Calculated properties

cubic copper (Cu) (space group Fm-3m), under equibiaxial tensile strain in the (111) plane, relaxed along the normal | PBEsol (remark: not checked against measurements; in r2SCAN an instability sets in before the peak) | ideal biaxial tensile strength σ<sub>id</sub> (first peak in true stress): 16.6 GPa | engineering strain at the ideal biaxial strength: 14 %
cubic molybdenum (Mo) (space group Im-3m), under equibiaxial tensile strain in the (111) plane, relaxed along the normal | r²SCAN (remark: not checked against measurements; in r2SCAN an instability sets in before the peak) | ideal biaxial tensile strength σ<sub>id</sub> (first peak in true stress): 39.5 GPa | engineering strain at the ideal biaxial strength: 18 % | ideal strength normalized by the biaxial modulus: 0.098